Computed values

trigonal ZrWN2 (P3m1) by SevenNet-0 (machine-learned potential) -> ΔHf -0.8 eV per atom
trigonal NaBiTe2 (P3m1) by PET-OMat-S (machine-learned potential) -> atomic volume 42 Å³ per atom